{"compound": "isolated Ir adatom at the A step of stepped Au(111) (square microfacet)", "method": "transition-state theory on RPBE with r2SCAN+rVV10's prefactor", "remark": "the same calculation in r2SCAN+rVV10 missed its lab check on barriers; the adatom is metastable, as it's lower once it enters or rearranges the surface", "Γ_edge per path for hops along the step foot at 25 °C [s⁻¹]": 0.041, "Γ_edge per path for hops along the step foot at 100 °C [s⁻¹]": 25, "Γ_edge per path for hops along the step foot at 250 °C [s⁻¹]": 38000, "Γ_edge per path for hops along the step foot at 400 °C [s⁻¹]": 2.2e+06}